Calculated properties

Calculations on the band of the rock of CH3 bonded to C (mixed with the rock of CH3 bonded to N; the highest in wavenumber of 3 such; 2 modes per cell) at the reacting site after the step O-H* + Hf(NEtMe)4 → O-Hf(NEtMe)3* + HNEtMe on OH/H-terminated Si(100)-(2×1) (one of each per dimer, all OH on the same side of the dimer row) (1.2 nm² cell) with DFT-PBEsol (remark: not checked against measurements; the product may have lower forms; rough, from few k-points) yield an in-plane IR intensity per cell (x + y) of 15 km/mol.
Calculations on the band of the symmetric N-C stretch of CH2 bonded to C and N (mixed with the N-Si stretch of SiH2 bonded to N and O; rock of CH3 bonded to C; the lower in wavenumber of 2 such; one mode per cell) at the reacting site before the step O-H* + O-SiH2(NEt2)* → (O)2SiH2* + HNEt2 (earlier: SiH2(NEt2)2 binds at O-H and loses NEt2 as HNEt2) on amorphous InGaZnO4 with 6.9 OH per nm² (1.2 nm² cell) with DFT-PBEsol (remark: not checked against measurements; one small patch, and a learned potential made the glass; rough, from few k-points) yield an in-plane IR intensity per cell (x + y) of 0.9 km/mol.
Calculations on the band of the Zn-O stretch of OH bonded to Zn (mixed with the Zn-O stretch of O bonded to Si and Zn; motion of the slab's own bonds; one mode per cell) at the reacting site before the step Zn-O-H* + Hf(NMe2)4 → Zn-O-Hf(NMe2)3* + HNMe2 (earlier: ZnMe2 binds at O-H and loses Me as CH4, then H2O replaces the grafted group's Me with OH, releasing CH4) on α-cristobalite SiO₂(101) surface with 4.9 single silanol groups per nm² (1.6 nm² cell) with DFT-PBEsol (remark: not checked against measurements; less sure, as it couples to atoms that were held; rough, from few k-points) yield an in-plane IR intensity per cell (x + y) of 0.7 km/mol.
Calculations on the band of the bend of OH bonded to two Al and Hf (the lower in wavenumber of 2 such; 2 modes per cell) at the reacting site after the step O-H* + HfBr4 → O-HfBr3* + HBr on hydroxylated alpha-Al₂O₃ (0001) carrying 15.3 × 10¹⁴ bridging OH/cm² (1.4 nm² cell) with rev-vdW-DF2 (remark: not checked against measurements; the product may have lower forms) yield an infrared intensity per cell for polarization perpendicular to the surface of 15 km/mol.
Calculations on the band of the bend of CH bonded to two C and two Mo (mixed with the C-C stretch of CH bonded to two C and two Mo; the 3rd highest in wavenumber of 7 such; 2 modes per cell) at the reacting site after the step RuCp2 → Ru(C5H5)* + C5H5* on Mo(110) (clean) (1.1 nm² cell) with rev-vdW-DF2 (remark: not checked against measurements; the product may have lower forms) yield an infrared intensity per cell for polarization perpendicular to the surface of 0.1 km/mol.
Calculations on the band of the C-H stretch of CH bonded to two C and Ru (5 modes per cell) at the reacting site after the step N-H* + RuCp2 → N-Ru(C5H5)* + CpH on β-Si3N4(0001) with 6.0 NH2 and 6.0 NH per nm² (1.5 nm² cell) with r2SCAN+rVV10 (remark: not checked against measurements; the product may have lower forms) yield an infrared intensity per cell for polarization perpendicular to the surface of 4.7 km/mol.
Calculations on the band of the O-H stretch of OH bonded to Al and Hf (one mode per cell) at the reacting site after the step O-H* + AlMe3 → O-AlMe2* + CH4 on hydroxylated m-HfO₂(1̄11) surface (OH coverage: 2.3 nm⁻² terminal, 2.3 nm⁻² bridging) (1.3 nm² cell) with DFT-PBEsol (remark: not checked against measurements; the product may have lower forms) yield an infrared intensity per cell for polarization perpendicular to the surface of 0.5 km/mol.
Calculations on the band of the bend of OH bonded to Ga (mixed with the rock of CH3 bonded to Si; the lower in wavenumber of 2 such; 2 modes per cell) at the reacting site after the step O-H* + SiMe3(NMe2) → O-SiMe3* + HNMe2 on (OH + H)/GaAs(110) at full coverage (one OH atop each surface Ga, one H atop each surface As) (1.4 nm² cell) with rev-vdW-DF2 (remark: not checked against measurements; the product may have lower forms) yield an infrared intensity per cell for polarization perpendicular to the surface of 6.6 km/mol.
With rev-vdW-DF2, we obtain for the band of the symmetric Ru-C stretch of CH bonded to two C and Ru (one mode per cell) at the reacting site after the step RuCp2 → Ru(C5H5)* + C5H5* on bare Cu(111) (0.9 nm² cell) (remark: not checked against measurements; the product may have lower forms) an infrared intensity per cell for polarization perpendicular to the surface of 2.0 km/mol.
With rev-vdW-DF2, we obtain for the band of the wag of SiH2 bonded to C and Si (mixed with the Si-C stretch of CH3 bonded to Si; rock of CH3 bonded to Si; one mode per cell) at the reacting site after the step SiH3CH3(g) → SiH2CH3* + H* (at the two atoms of one dimer (bare Si and bare Si)) on clean Si₀.₅Ge₀.₅(001)-2×1 (2.5 nm² cell) (remark: not checked against measurements; the product may have lower forms) an infrared intensity per cell for polarization perpendicular to the surface of 8.3 km/mol.
Calculations on the band of the Mo-O stretch of O bonded to Mo (one mode per cell) at the reacting site after the step MoO2Cl* → MoO2* + Cl* (earlier: MoO2Cl2 dissociates at its bond to Cl) on bare Ru(0001) (1.0 nm² cell) with r2SCAN+rVV10 (remark: not checked against measurements; the product may have lower forms) yield an infrared intensity per cell for polarization perpendicular to the surface of 83 km/mol.
With r2SCAN+rVV10, we obtain for the band of the bend of GeH bonded to three Ge (4 modes per cell) at the reacting site after the step B2H6(g) → BH3* + BH3(g) (at two bonded surface atoms (bare Ge and bare Ge)) on H-terminated Ge(110) (apart from the reaction site) (1.4 nm² cell) (remark: not checked against measurements; the product may have lower forms) an infrared intensity per cell for polarization perpendicular to the surface of 1.7 km/mol.